Q: What does DFT (r2SCAN) give for Y3Zn2Ga9 (space group Immm)?
A: The magnetization M is 0.0 Bohr magnetons per atom.

Task: estimate the DFT (r2SCAN) result for Ti2SiN (space group P63/mmc).
Answer: magnetization M 0.0 Bohr magnetons per atom

Q: What does DFT (r2SCAN) give for NaZnAs (space group P4/nmm)?
A: The magnetization M is 0.0 Bohr magnetons per atom.

Q: What does DFT (r2SCAN) give for SrRhSiN (space group P4/nmm)?
A: The magnetization M is 0.0 Bohr magnetons per atom.

Q: What does DFT (r2SCAN) give for Ca2GaGeN (space group P21/m)?
A: The magnetization M is 0.0 Bohr magnetons per atom.

Q: What does DFT (r2SCAN) give for Hf5Ge3 (space group P63/mcm)?
A: The magnetization M is 0.0 Bohr magnetons per atom.

Task: estimate the LAK result for NaZnP (space group P4/nmm).
Answer: magnetization M 0.0 Bohr magnetons per atom

Task: estimate the r2SCAN+rVV10 result for Cs2CuTaSe4 (space group Fddd).
Answer: magnetization M 0.0 Bohr magnetons per atom

Task: estimate the r2SCAN+U result for NdFeGe2O7 (space group P21/c) (remark: 4f moments left out).
Answer: magnetization M 0.0 Bohr magnetons per atom

Task: estimate the DFT (r2SCAN) result for barium metavanadate (space group C222).
Answer: magnetization M 0.0 Bohr magnetons per atom

Task: estimate the OFR2 result for L10 NiPt (space group P4/mmm).
Answer: magnetization M 0.5 Bohr magnetons per atom
Measurements on NiPt (disordered, Fm-3m) find a saturation moment per atom of 0.25 μB (disordered, vibrating sample magnetometer).

Task: estimate the DFT (r2SCAN) result for SrCa4(PO4)3F (space group P21/m).
Answer: magnetization M 0.0 Bohr magnetons per atom

Q: What does DFT (r2SCAN) give for Fe13Ti7O30 (space group P1)?
A: The magnetization M is 0.1 Bohr magnetons per atom.

Q: What does DFT (r2SCAN) give for InZr3N2 (space group P63/mmc)?
A: The magnetization M is 0.0 Bohr magnetons per atom.

Q: What does DFT (r2SCAN) give for GeV4Te4S4 (space group F-43m)?
A: The magnetization M is 0.0 Bohr magnetons per atom.

Task: estimate the DFT (r2SCAN) result for NaAl3Si3O11 (space group Cc).
Answer: magnetization M 0.0 Bohr magnetons per atom